First-principles data

r2SCAN+D4 predicts that CO2-III in Cmce has a calculated energy band gap of 7.29 eV.
HSE06+D3(BJ) gives AsO$_{2}$ in Pmna (at 6 GPa) a calculated energy band gap of 0.00 eV.
GW (G0W0@PBEsol) gives RuO$_{4}$ in C2/c (+2% biaxial strain in the (001) plane, other dimensions held) a calculated energy band gap of 4.92 eV.
GGA-PBEsol gives Cd4SnO5 in I4 (on the lattice of Cd4ZnO5) a calculated energy band gap of 0.72 eV.
SCAN gives FeIr$_{2}$Al$_{4}$ in P4/mmm a calculated energy band gap of 0.00 eV.
GGA-PBEsol predicts that Cs$_{5}$CuO$_{2}$Te in P4/mmm has a calculated energy band gap of 0.73 eV.
HSE predicts that Pt$_{3}$Si in C2/m (-2% biaxial strain in the (100) plane) has a calculated energy band gap of 0.00 eV.
DD-r2SCANH gives C6H6N4O2 in P-1 a calculated energy band gap of 5.81 eV.
r²SCAN predicts that Co$_{5}$Pd$_{3}$ in R3m (at 5 GPa) has a calculated energy band gap of 0.00 eV.
PBEsol+DMFT gives La$_{3}$Cu$_{2}$O$_{7}$ in I4/mmm (on the lattice of La3Pd2O7) a calculated energy band gap of 0.00 eV.
HSE06+D3 predicts that Be$_{2}$F$_{3}$I in Cm (+0.5% uniaxial strain along [010]) has a calculated energy band gap of 6.07 eV.
LDA gives Na2SiN2 in C2/m (remark: doubtful: the gap is so narrow that the bands may be crossed or inverted) a calculated energy band gap of 0.10 eV.
HSE gives PbSn2Se2Te in Cmc21 a calculated energy band gap of 0.55 eV.
HSE gives NaCP in Cm (at 0.5 GPa) a calculated energy band gap of 2.87 eV.
r²SCAN gives CsMnBr3 in P63/mmc (+1% biaxial strain in the (0001) plane) (remark: not the ground state) a calculated energy band gap of 2.29 eV.
HSE gives UPd2Si2 (uranium palladium silicide) in I4/mmm ((001) in-plane biaxial strain of +3.6%) a calculated energy band gap of 0.00 eV. Experiment gives unstrained UPd2Si2 (ThCr2Si2 type, I4/mmm) a band gap of 0 eV (a metal, no gap).
DD-r2SCANH predicts that C$_{7}$H$_{9}$N in Fdd2 has a calculated energy band gap of 7.17 eV.
HSE gives scheelite ZrGeO$_{4}$ (-1.5% biaxial strain in the (001) plane, other dimensions held) a calculated energy band gap of 6.05 eV.
HSE06+D3 gives PbRuO$_{3}$ in P2$_{1}$/m (at 6 GPa) a calculated energy band gap of 0.87 eV.
r²SCAN predicts that Al$_{3}$B$_{4}$P$_{5}$As$_{2}$ in Imm2 (remark: doubtful: the gap is so narrow that the bands may be crossed or inverted) has a calculated energy band gap of 0.07 eV.
HSE predicts that CaPdAg in Imma has a calculated energy band gap of 0.00 eV.
LDA+U gives YCuPb in P6$_{3}$/mmc a calculated energy band gap of 0.00 eV.
mBJ gives ZnCdSn$_{4}$O$_{6}$ in Pm (at 5 GPa) a calculated energy band gap of 1.05 eV.
HSE predicts that FeOCl in P2/c has a calculated energy band gap of 3.00 eV. When FeOCl (Pmmn) is measured, the band gap is 1.9 eV.
HSE12s predicts that Co$_{3}$PdGe$_{4}$ in C2/m has a calculated energy band gap of 0.00 eV.
evGW0@r2SCAN predicts that C$_{2}$Cl$_{4}$N$_{3}$P in Cmcm (at 2 GPa) has a calculated energy band gap of 6.27 eV.
HSE gives HfAgZn2 in Fm-3m (on the lattice of LaAgZn2) a calculated energy band gap of 0.00 eV.
HSE06@PBE gives CsPbBr$_{3}$ in I4/mcm a calculated energy band gap of 2.26 eV.
MN12-SX predicts that RbTlLi$_{2}$Cd$_{2}$Te$_{4}$ in C222 has a calculated energy band gap of 2.20 eV.
GGA-PBEsol gives Rh$_{2}$NiCuAl$_{6}$ in Amm2 a calculated energy band gap of 0.00 eV.
r²SCAN gives Mg$_{5}$Ag$_{6}$Pb in Immm a calculated energy band gap of 0.00 eV.
HSE gives Al6N2P3Sb in Pm a calculated energy band gap of 0.00 eV.